{"compound": "Sr2NiTeO6", "space_group": "I4/m", "method": "DFT (r2SCAN)", "remark": "not the ground state", "lattice parameter along the a axis [Å]": 5.552, "lattice constant c [Å]": 8.026}
{"compound": "orthorhombic Cl3 Rb1 Sr1", "space_group": "No. 62", "method": "DFT (r2SCAN)", "lattice parameter along the a axis [Å]": 8.006, "lattice parameter b [Å]": 10.97, "lattice constant c [Å]": 7.639, "mass density [g/cm3]": 2.767, "average nearest-neighbour interatomic distance [Å]": 2.961, "shortest nearest-neighbor distance [Å]": 2.874}